At the r2SCAN level, O-deficient site (V_O) with added H close to the a-ZrO2/a-Al2O3 interface (at a depth of 5.2 Å in amorphous Al2O3 from interface 1) (remark: one site in one model; one charge is only metastable; the glass itself may hold the carrier; the passivant doesn't stay bonded at the defect; includes a wider rearrangement of the stack; the same calculation in HSE06 missed its lab check) shows a transition level above valence band of amorphous ZrO2 (+2/+1) of -0.24 eV.

At the r2SCAN level, a Cd substitutional on Ga (Cd_{Ga}) in gallium arsenide (charge state -1) (remark: such values missed their lab check, which had only other elements; one k-point can split like atoms by about 0.3 eV) shows an initial-state Ga 2p binding-energy shift from the perfect crystal (mean over 11 atoms 4.0 Å from the defect's centre) of -0.30 eV.